With r2SCAN meta-GGA, we obtain for missing O atom near the interface of amorphous La$_2$O$_3$ with amorphous SiO$_2$ (1.2 Å into the amorphous SiO2 from interface 1, total charge 0, reaction: Si-Si + a free H atom → Si• + H-Si, or a bridge of H) (remark: one path at one site in one model; may include a change elsewhere in the stack; the start is hardly a minimum; not checked against measurements) a barrier for the forward reaction of 0.01 eV and a ΔE = E$_{final}$ − E$_{initial}$ of -1.26 eV.
With RPBE, we obtain for regular Al-O bond near the a-Al$_2$O$_3$/a-SiO$_2$ interface (0.6 Å into the amorphous Al2O3 from interface 1, total charge 0, reaction: among the atoms of Al-O + HF, a step that breaks Al-O, Al-O, Al-F and O-H and forms Al-F, Al-F, O-H and O-H) (remark: one path at one site in one model; a more direct path may be much lower; not checked against measurements) a barrier for the forward reaction of 2.54 eV and a reverse energy barrier of 2.44 eV.
Calculations on a regular O atom near the interface of SiO2 on 4H-SiC(1-100) (1.2 Å into the amorphous SiO2 from interface 2, total charge +1, reaction: H in a bond of the channel → H on the interface's O) with HISS (remark: one path at one site in one model; not checked against measurements) yield a barrier for the forward reaction of 1.56 eV, a reverse energy barrier of 2.35 eV and a ΔE = E$_{final}$ − E$_{initial}$ of -0.79 eV.
With HISS, we obtain for a regular Si-O bond near the HfSiO$_4$/Si(001) interface (0.1 Å into the Si from interface 1, the upper (001) face of Si against HfSiO4, total charge 0, reaction: among the atoms of Si-O + H2O, a step that breaks O-H and forms Si-O and O-H) (remark: one path at one site in one model; a more direct path may be much lower; not checked against measurements) a barrier for the forward reaction of 1.65 eV and a reverse energy barrier of 0.39 eV.
Calculations on near-interface V_O, amorphous HfO$_2$ on 1L WS$_2$ (6.1 Å into the amorphous HfO2 from interface 1, total charge 0, reaction: the O vacancy + H2 → 2 H on its cations) with RPBE (remark: one path at one site in one model; the H2 is bound to the site; not checked against measurements) yield a barrier for the forward reaction of 0.09 eV, a reverse energy barrier of 1.47 eV and a ΔE = E$_{final}$ − E$_{initial}$ of -1.38 eV.
Calculations on missing O atom near the interface of amorphous HfO$_2$ with amorphous SiO$_2$ (1.3 Å into the amorphous HfO2 from interface 2, total charge +1, reaction: H in the O vacancy → the vacancy + H on a nearby anion) with HISS (remark: one path at one site in one model; not checked against measurements) yield a barrier for the forward reaction of 3.11 eV, a reverse energy barrier of 0.30 eV and a ΔE = E$_{final}$ − E$_{initial}$ of 2.81 eV.
Calculations on near-interface V_N, SiO$_2$ on the polar faces of GaN (0.7 Å into the GaN from interface 2, the N face, (000-1), of GaN against SiO2, total charge +1, reaction: among the atoms of the N vacancy + H2, a step that breaks Ga-H and Si-H and forms Ga-H and Si-H) with r2SCAN meta-GGA (remark: one path at one site in one model; a more direct path may be much lower; not checked against measurements) yield a barrier for the forward reaction of 0.93 eV.
Calculations on a regular Si-O bond near the HfO$_2$/Si(001) interface (0.4 Å into the Si from interface 1, the upper (001) face of Si against HfO2, total charge 0, reaction: Si-O + H2O → Si-OH + H-O) with r2SCAN meta-GGA (remark: one path at one site in one model; the bonds that change differ from those named; not checked against measurements) yield a barrier for the forward reaction of 1.49 eV, a reverse energy barrier of 0.79 eV and a ΔE = E$_{final}$ − E$_{initial}$ of 0.71 eV.
With HISS, we obtain for a germanium dangling bond with two Si back-bonds and one Ge back-bond near the SiO$_2$/Si$_{0.5}$Ge$_{0.5}$(001) interface, Si$_{0.5}$Ge$_{0.5}$ relaxed (0.9 Å into the Si0.5Ge0.5 from interface 1, total charge 0, reaction: Ge-H + H2O → Ge-OH + H2) (remark: one path at one site in one model; not checked against measurements) a barrier for the forward reaction of 2.40 eV, a reverse energy barrier of 1.02 eV and a ΔE = E$_{final}$ − E$_{initial}$ of 1.38 eV.
With RPBE, we obtain for a near-interface Ga dangling bond with three N back-bonds at SiO$_2$ on both polar faces of Al$_{0.25}$Ga$_{0.75}$N (0.6 Å into the Al0.25Ga0.75N from interface 1, the metal face, (0001), of Al0.25Ga0.75N against SiO2, total charge 0, reaction: among the atoms of Ga-Cl + H2O, a step that breaks Al-Cl and forms Al-O) (remark: one path at one site in one model; a more direct path may be much lower; may include a change elsewhere in the stack; the reactants have a lower arrangement; not checked against measurements) a barrier for the forward reaction of 0.45 eV.
Calculations on a regular Si-O bond near the SiO$_2$/Si(001) interface (0.7 Å into the amorphous SiO2 from interface 1, total charge 0, reaction: among the atoms of Si-O + HCl, a step that breaks Cl-H and forms Si-Cl and O-H) with RPBE (remark: one path at one site in one model; a more direct path may be much lower; not checked against measurements) yield a barrier for the forward reaction of 1.75 eV and a reverse energy barrier of 0.15 eV.
Calculations on a germanium dangling bond back-bonded to three germanium atoms near the interface of GeO$_2$ with Ge(110) (0.9 Å into the Ge from interface 1, total charge 0, reaction: Ge• + H2 → Ge-H + H) with HSE06 hybrid DFT (remark: one path at one site in one model; the released atom ends up bonded, not free; may include a change elsewhere in the stack; not checked against measurements) yield a barrier for the forward reaction of 0.93 eV, a reverse energy barrier of 0.79 eV and a ΔE = E$_{final}$ − E$_{initial}$ of 0.14 eV.